First-principles data

Formula; System; Functional; Remark; Reaction energy (from the free gas and the empty glass, negative if favourable) [eV]
borophosphosilicate glass with three B and two P to 14 Si (modelled as Si28B6P4O75); reaction B-O + H2 → B-H + H-O of one molecule with one B-O bond, at one 1.35 Å bond picked as typical, with the attacked B bonded to 3 O, and the leaving O to 1 B and 1 Si at an angle of 142° to the bond; PBE0-D3(BJ) on r2SCAN+rVV10 geometries; "the same calculation in r2SCAN+rVV10 missed its lab check on reaction energies; the glass is a bond-switching model"; 0.88